With r2SCAN-D4//ωB97X-D3(BJ), we obtain for the gas-phase ligand exchange via proton transfer WCl₆ + (CH₃)₂NNH₂ → W(CH₃N(CH₃)NH)Cl₅ + HCl (remark: the same calculation in ωB97M-V missed its lab check on activation energies) a H(TS) − H(separated reactants) at 298 K on the singlet (S = 0) surface of 66.6 kJ/mol.

Calculations on the gas-phase reaction InCl2(NHEt) → InCl2(NH2) + C2H4 with r2SCAN-D4//ωB97M-V (remark: not checked against measurements) yield an enthalpy of activation at 298 K (one step) of 238.8 kJ/mol.

Calculations on the gas-phase reaction Al(Me-amd)I2 → Al(CH3)I2 + CH3NCNCH3 (Me-amd: N,N'-dimethylacetamidinate) with PBE0-D3(BJ) (remark: the same calculation in ωB97M-V missed its lab check on main-group barriers; the saddle lies below the separated products; a bond opens before this saddle, over an unknown barrier) yield an activation enthalpy at 298 K (one step) of 250.1 kJ/mol and a ΔS‡(298 K, 1 bar), single step of 2 J/(mol K).

Calculations on the gas-phase reaction ZnH(OEt) → Zn + EtOH with CCSD(T)//PBE0-D3(BJ) (remark: not checked against measurements) yield an enthalpy of activation at 298 K (one step) of 255.3 kJ/mol.

With r2SCAN-D4//ωB97X-D3(BJ), we obtain for the gas-phase silylation SiHCl3 + SiHCl3 → Si2Cl6 + H2 (remark: not checked against measurements) a H(TS) − H(separated reactants) at 298 K on the singlet (S = 0) surface of 267.7 kJ/mol.

With PBE0-D3(BJ), we obtain for the gas-phase reaction Si(OMe)3(OtBu) → Si(OH)(OMe)3 + Me2C=CH2 (remark: not checked against measurements) an enthalpy of activation at 298 K (one step) of 220.1 kJ/mol and a one-step activation entropy at 298 K and 1 bar of 13 J/(mol K).

Calculations on the gas-phase reaction HfI4 + cyclo[OSiH2OSiH2OSiH2OSiH2] → Hf(OSiH2OSiH2OSiH2OSiH2I)I3 (second reactant: a molecular model of a siloxane ring of four Si; surface modeled: silica) with PW6B95-D3(BJ)//ωB97X-D3(BJ) (remark: not checked against measurements; another of the model's groups binds in the highest saddle, which may lie too low) yield a H(TS) − H(separated reactants) at 298 K on the singlet (S = 0) surface of 14.8 kJ/mol.

Calculations on the gas-phase conversion of Ta(CH₃)₃Cl₂ to Ta(SiH₃)(CH₃)₃Cl via silylation by SiH₄ with release of HCl with PW6B95-D3(BJ)//ωB97X-D3(BJ) (remark: not checked against measurements) yield a H(TS) − H(separated reactants) at 298 K on the singlet (S = 0) surface of 181.1 kJ/mol.

Calculations on the gas-phase reaction WOCl4 + SiH4 → W(O)HCl3 + SiH3Cl with ωB97M-V//PBE0-D3(BJ) (remark: not checked against measurements) yield a ΔH‡ (298 K), one step, relative to separated reactants of 79.4 kJ/mol, a single-step Gibbs energy of the transition state relative to separated reactants at 298 K and 1 bar of 120 kJ/mol, a single-step Gibbs energy of the transition state relative to separated reactants at 500 K and 1 bar of 149 kJ/mol and a single-step Gibbs energy of the transition state relative to separated reactants at 700 K and 1 bar of 177 kJ/mol.

With r2SCAN+rVV10//PBE0-D3(BJ), we obtain for the gas-phase reaction Al(C2H5)2(EtCp) → Al(cyclo[C(CH2CH2)CHCHCHCH])(C2H5) + C2H6 (remark: the same calculation in ωB97M-V missed its lab check on main-group barriers) an activation enthalpy at 298 K (one step) of 183.4 kJ/mol.

With r2SCAN-D4//ωB97X-D3(BJ), we obtain for the gas-phase reaction Si(CH3)3(NHSi(CH3)3) + cyclo[NHSiH2NHSiH2] → Si(CH3)3(cyclo[NSiH2NHSiH2]) + Si(CH3)3(NH2) (second reactant: a molecular model of a silazane ring of two Si; surface modeled: silicon nitride) (remark: not checked against measurements; a structure keeps a stray imaginary mode) a H(TS) − H(separated reactants) at 298 K on the singlet (S = 0) surface of 133.5 kJ/mol.

Calculations on the gas-phase reaction Al(CH3CH(CH2)CH3)2(EtCp) → Al(CH3CH(CH2)CH3)(EtCp)(CH3) + CH3CHCH2 with ωB97M-V//PBE0-D3(BJ) (remark: this method missed its lab check on main-group barriers; a bond opens before this saddle, over an unknown barrier) yield an activation enthalpy at 298 K (one step) of 184.9 kJ/mol.